First-principles data

gaseous Ga(CH3CH)(C2H5)2
functional: ωB97X-D3(BJ)
total dipole moment: 0.57 D

Cu–Pt pair (neutral atoms, isolated), lowest electronic state found, relative to the separate atoms
functional: scalar-relativistic LDA
remark: not checked against measurements; lacks spin-orbit coupling, which matters here
E_int at R = 1.6 Å: 5.355 eV
E_int at R = 1.8 Å: -0.860 eV
E_int at R = 2 Å: -3.040 eV
E_int at R = 2.2 Å: -3.522 eV